Simulation summary

With PET-OMat-S (machine-learned potential), we obtain for NbAlC2 in #156 a formation enthalpy of 0.02 eV atom⁻¹.
With DFT (LDA), we obtain for rock-salt niobium carbide (remark: doubtful: it includes the strain energy of another functional's geometry) a formation enthalpy of -0.65 eV atom⁻¹. Measurements on it find a formation enthalpy of -138.1 kJ/mol (cubic, 298 K).
With r2SCAN+D3(BJ), we obtain for RbSnAs in #186 (remark: doubtful: it includes the strain energy of another functional's geometry) a formation enthalpy of -0.49 eV atom⁻¹.
Calculations on Ti4Mo2CN in #164 with DFT-PBEsol yield a formation enthalpy of -0.67 eV atom⁻¹.
With DFT-PBEsol, we obtain for CdPb2S2Se in I4/mmm a formation enthalpy of -0.52 eV atom⁻¹.
Calculations on HfTa3C4 in #123 with DFT-PBEsol yield a formation enthalpy of -0.77 eV atom⁻¹.
With rSCAN, we obtain for LaAl2Ga2 in #164 (remark: doubtful: it includes the strain energy of another functional's geometry) a formation enthalpy of -0.42 eV atom⁻¹.
Calculations on HfNbCN in P3m1 with DFT-r2SCAN yield a formation enthalpy of -1.21 eV atom⁻¹.
Calculations on Cs3RbH4 in #221 with PBE+D4 yield a formation enthalpy of -0.27 eV atom⁻¹.
With DFT-PBEsol, we obtain for InGaAlN3 in #156 a formation enthalpy of -0.62 eV atom⁻¹.
With DFT-PBE, we obtain for TaRuAl2 in #119 a formation enthalpy of -0.34 eV atom⁻¹.
Calculations on wurtzite BeO in P63mc with DFT-PBE yield a formation enthalpy of -2.70 eV atom⁻¹. In experiments on it, the formation enthalpy is -145.4 kcal/mol (α, 298 K).
With PET-OMAD-S (machine-learned potential), we obtain for HfSiC2 in #156 a formation enthalpy of -0.03 eV atom⁻¹.
Calculations on SbB3N4 in #215 with DFT-PBEsol yield a formation enthalpy of 0.23 eV atom⁻¹.
With DFT-PBEsol, we obtain for TaTiMo in #107 a formation enthalpy of -0.08 eV atom⁻¹.
With WC, we obtain for MoAl5 in #182 a formation enthalpy of -0.24 eV atom⁻¹.